| Crystal | Symmetry | Method | Sc 3d orbital occupancy per atom | Occupied Sc 3d band center relative to the Fermi level [eV] | Cu 3d orbital occupancy per atom | Occupied Cu 3d band center relative to the Fermi level [eV] | Zn 3d orbital occupancy per atom | Occupied Zn 3d band center relative to the Fermi level [eV] |
|---|---|---|---|---|---|---|---|---|
| ScCuZn | Amm2 | r²SCAN | 2.0 | -1.72 | 9.7 | -3.27 | 9.9 | -7.40 |